First-principles data

With r²SCAN+rVV10, we obtain for the band of the bend of OH bonded to two Hf (the highest in wavenumber of 7 such; one mode per cell) at the reacting site after the step O-HfCl3* + H2O → O-HfCl2(OH)* + HCl (earlier: HfCl4 binds at O-H and loses Cl as HCl) on amorphous HfO<sub>2</sub> with a surface OH density of 6.7 nm⁻² (1.2 nm² cell) (remark: not checked against measurements; one small patch, and a learned potential made the glass; the product may have lower forms) an out-of-plane IR intensity per cell of 3.3 km/mol.
With PBEsol, we obtain for the band of the bend of SiH bonded to Ge and two Si (2 modes per cell) at the reacting site after the step GeH4(g) → GeH3* + H* (at the two atoms of one dimer (bare Si and bare Ge)) on Si(001)-2×1 with adsorbed H on all spectator sites (2.4 nm² cell) (remark: not checked against measurements; the product may have lower forms) an out-of-plane IR intensity per cell of 0.5 km/mol.
Calculations on the band of the bend of OH bonded to Si (the highest in wavenumber of 3 such; one mode per cell) at the reacting site after the step O-H* + O-MoOCl3* → (O)2MoOCl2* + HCl (earlier: MoOCl4 binds at O-H and loses Cl as HCl) on amorphous SiO2 with 4.1 OH per nm² (1.5 nm² cell) with r²SCAN+rVV10 (remark: not checked against measurements; one small patch, and a learned potential made the glass; the product may have lower forms) yield an out-of-plane IR intensity per cell of 0.9 km/mol.
With r²SCAN+rVV10, we obtain for the band of the umbrella of CH3 bonded to Sn (2 modes per cell) at the reacting site after the step O-SnMe3* + H2O → O-SnMe2(OH)* + CH4 (earlier: SnMe4 binds at O-H and loses Me as CH4) on amorphous InGaZnO4 with 6.9 OH per nm² (1.2 nm² cell) (remark: not checked against measurements; one small patch, and a learned potential made the glass; the product may have lower forms) an out-of-plane IR intensity per cell of 2.0 km/mol.
Calculations on the band of the skeletal bend at C bonded to three C and Pt (mixed with the skeletal bend at Pt bonded to seven C and two Ru; skeletal bend at CH bonded to two C and Pt; the lower in wavenumber of 2 such; one mode per cell) at the reacting site after the step Pt(MeCp)Me3 → Pt(MeCp)Me2* + Me* on Ru(0001) with 0.25 ML of O in hcp hollows, (2×2) (1.0 nm² cell) with r²SCAN+rVV10 (remark: not checked against measurements; the product may have lower forms) yield an out-of-plane IR intensity per cell of 0.4 km/mol.
With r²SCAN+rVV10, we obtain for the band of the antisymmetric Al-O stretch of O bonded to three Al and Hf (mixed with the symmetric Hf-O stretch of O bonded to three Al and Hf; Al-O stretch of O bonded to three Al and Hf; one mode per cell) at the reacting site after the step HfCl4 → HfCl3* + Cl* on bare α-Al2O3(0001) (1.4 nm² cell) (remark: not checked against measurements; other bonds also changed, which the equation doesn't show; the product may have lower forms) an out-of-plane IR intensity per cell of 40 km/mol.
With PBEsol, we obtain for the band of the rock of CH3 bonded to Si (mixed with the antisymmetric Si-C stretch of CH3 bonded to Si; the 3rd highest in wavenumber of 3 such; 2 modes per cell) at the reacting site after the step O-H* + SiMe3(NMe2) → O-SiMe3* + HNMe2 on Ge(100)-2×1 saturated with one OH and one H per dimer (OH groups aligned on one side of the row) (1.3 nm² cell) (remark: not checked against measurements; the product may have lower forms; rough, from few k-points) a sum of the two in-plane components of the infrared intensity per cell of 12 km/mol.
Calculations on the band of the wag of NH2 bonded to Si (the higher in wavenumber of 2 such; one mode per cell) at the reacting site after the step N-H* + SiMe3(NMe2) → N-SiMe3* + HNMe2 on amorphous Si3N4 with 4.3 NH2 and 4.3 NH per nm² (1.2 nm² cell) with rev-vdW-DF2 (remark: not checked against measurements; one small patch, and a learned potential made the glass; the product may have lower forms) yield an out-of-plane IR intensity per cell of 14 km/mol.
With rev-vdW-DF2, we obtain for the band of the antisymmetric C-H stretch of CH3 bonded to Al and Mo (one mode per cell) at the reacting site after the step AlHMe2 → AlMe2* + H* on clean Mo(110) (1.1 nm² cell) (remark: not checked against measurements; the product may have lower forms) an out-of-plane IR intensity per cell of 0.0 km/mol.